Computed values

With r²SCAN, we obtain for CmPt2(111) [Fd-3m] (top layer a half-occupied layer of Pt, then Cm) a workfunction of 3.5 eV.